First-principles data

At the r²SCAN level, CoSn₂ on GaN (0001̄) shows an interfacial energy γ of 1.30 J m⁻².

At the r²SCAN level, LaH2 on GaN(000-1) shows an interfacial energy γ of 0.42 J m⁻².

At the r²SCAN level, Ti on AlAs (110) shows an interfacial energy γ of -0.19 J m⁻².

At the r²SCAN level, NbAu₂ on 3C-SiC (001) shows an interfacial energy γ of 1.89 J m⁻².

According to r²SCAN, RuB₂ on 6H-SiC (0001̄) has an interfacial energy γ of 1.81 J m⁻².

At the r²SCAN level, Mg2Y on Ge(111) shows an interfacial energy γ of -0.68 J m⁻².

According to r²SCAN, Ta5Si3 on 6H-SiC(000-1) has an interfacial energy γ of 2.59 J m⁻².

According to r²SCAN, YNi on ZnSe (001) has an interfacial energy γ of -1.35 J m⁻².

According to r²SCAN, Pd₂B on BP (001) has an interfacial energy γ of 0.90 J m⁻².

According to r²SCAN, ScSi on GaSb (001) has an interfacial energy γ of -0.19 J m⁻².

According to r²SCAN, Lu3Si5 on CdTe(110) has an interfacial energy γ of 0.17 J m⁻².

At the r²SCAN level, Pt₃Si on AlN (101̄0) shows an interfacial energy γ of 1.60 J m⁻².

According to r²SCAN, CoZn₁₃ on InAlAs₂ (001) has an interfacial energy γ of 0.64 J m⁻².

At the r²SCAN level, CuZn on Ge(111) shows an interfacial energy γ of 0.84 J m⁻².

According to r²SCAN, LaZn₄ on InAlAs₂ (001) has an interfacial energy γ of -0.70 J m⁻².

According to r²SCAN, Sr on AlGaN₂ (0001) has an interfacial energy γ of 0.57 J m⁻².

At the r²SCAN level, GdSi on Si(001), with segregated Er shows an interfacial energy γ of 0.44 J m⁻².

At the r²SCAN level, Nb3Ga on c-BN(001) shows an interfacial energy γ of 3.05 J m⁻².

According to r²SCAN, Ni2Ga3 on 3C-SiC(001) has an interfacial energy γ of 2.12 J m⁻².

At the r²SCAN level, LaOs₂ on Si (110) shows an interfacial energy γ of -1.12 J m⁻².

According to r²SCAN, YPb2 on 3C-SiC(001) has an interfacial energy γ of 1.58 J m⁻².

According to r²SCAN, LaNi₅ on ZnO (0001) has an interfacial energy γ of -0.07 J m⁻².

According to r²SCAN, Ti₂AlN on In₂AsP (001) has an interfacial energy γ of -0.67 J m⁻².

At the r²SCAN level, Pb on CdSe(0001) shows an interfacial energy γ of 0.12 J m⁻².